Computed values

Compound; Functional; Remark; Result
glassy lanthanum niobium zirconium oxide (La0.5Nb0.42Zr0.08O1.96); r2SCAN+rVV10; a learned potential made the glass; "density 5.591 g/cm3; elastic modulus 78.8 GPa; average cation coordination number 6.57; mean bond length 2.278 Å; formation energy E_f -3.41 eV per atom"
glassy Te-Se-Si-Sb (40 at.% Se, 6 at.% Si and 5 at.% Sb, balance Te); r2SCAN+rVV10; a learned potential made the glass; "density 5.042 g/cm3; elastic modulus 16.3 GPa; mean coordination number ⟨r⟩ 2.32; mean bond length 2.610 Å; formation energy E_f -0.0181 eV per atom"
glassy aluminum magnesium tantalum silicon oxide (Al0.35Mg0.29Ta0.24Si0.12O1.655); a learned potential; -; "density 4.441 g/cm3; number density (ρN) 79.08 atoms/nm³; average cation coordination number 4.802"
glassy Te-S-As (38 at.% S and 12 at.% As, balance Te); r2SCAN+rVV10; a learned potential made the glass; "density 4.538 g/cm3; elastic modulus 16.2 GPa; mean coordination number ⟨r⟩ 2.24; mean bond length 2.530 Å; formation energy E_f 0.0811 eV per atom"
amorphous Si61Al39 oxynitride with 50% N; r2SCAN+rVV10; a learned potential made the glass; "density 2.906 g/cm3; elastic modulus 174 GPa; average cation coordination number 4.12; mean bond length 1.758 Å; formation energy E_f -2.02 eV per atom"
melt-quenched amorphous Co-Ta (14 at.% Ta, balance Co); DFT (r2SCAN); a learned potential made the glass; "density 10.67 g/cm3; mean coordination number ⟨r⟩ 12.5; mean bond length 2.565 Å; formation energy E_f 0.0691 eV per atom"
glassy Te-Ge (31 at.% Ge, balance Te); r2SCAN+rVV10; a learned potential made the glass; "density 5.396 g/cm3; elastic modulus 20.8 GPa; mean coordination number ⟨r⟩ 2.67; mean bond length 2.676 Å; formation energy E_f 0.0605 eV per atom"
glassy S-Ge-Sb (36 at.% Ge and 14 at.% Sb, balance S); r2SCAN+rVV10; a learned potential made the glass; "density 3.881 g/cm3; elastic modulus 31.6 GPa; mean coordination number ⟨r⟩ 2.87; mean bond length 2.405 Å; formation energy E_f -0.164 eV per atom"
glassy titanium lead oxide (Ti0.75Pb0.25O1.75); r2SCAN+rVV10; a learned potential made the glass; "density 5.407 g/cm3; elastic modulus 85.2 GPa; average cation coordination number 5.80; mean bond length 2.114 Å; formation energy E_f -2.95 eV per atom"
glassy hafnium lanthanum titanium oxide (Hf0.78La0.12Ti0.1O1.94); r2SCAN+rVV10; a learned potential made the glass; "density 8.589 g/cm3; elastic modulus 142 GPa; average cation coordination number 6.52; mean bond length 2.155 Å; formation energy E_f -3.70 eV per atom"
glassy SiLaON (38.6 at.% Si, 3.8 at.% La, 6.9 at.% O and 50.7 at.% N); r2SCAN+rVV10; a learned potential made the glass; "density 3.427 g/cm3; elastic modulus 205 GPa; average cation coordination number 4.28; mean bond length 1.876 Å; formation energy E_f -1.34 eV per atom"
glassy SiMgON (26.7 at.% Si, 14.4 at.% Mg, 41.2 at.% O and 17.7 at.% N); r2SCAN+rVV10; a learned potential made the glass; "density 2.825 g/cm3; elastic modulus 128 GPa; average cation coordination number 4.23; mean bond length 1.820 Å; formation energy E_f -2.37 eV per atom"
glassy aluminum silicon yttrium oxide (Al0.47Si0.35Y0.18O1.675); a learned potential; -; "density 3.093 g/cm3; number density (ρN) 76.30 atoms/nm³; average cation coordination number 4.612"
glassy lead bismuth tellurium oxide (Pb0.5Bi0.05Te0.45O1.475); r2SCAN+rVV10; a learned potential made the glass; "density 7.011 g/cm3; elastic modulus 28.7 GPa; average cation coordination number 4.44; mean bond length 2.255 Å; formation energy E_f -1.22 eV per atom"
glassy Ge-Sb-Se (33 at.% Sb and 30 at.% Se, balance Ge); r2SCAN+rVV10; a learned potential made the glass; "density 5.308 g/cm3; elastic modulus 33.2 GPa; mean coordination number ⟨r⟩ 3.18; mean bond length 2.612 Å; formation energy E_f 0.000335 eV per atom"
glassy zinc aluminum gallium oxide (Zn0.52Al0.36Ga0.12O1.24); r2SCAN+rVV10; a learned potential made the glass; "density 4.532 g/cm3; elastic modulus 113 GPa; average cation coordination number 4.28; mean bond length 1.899 Å; formation energy E_f -2.27 eV per atom"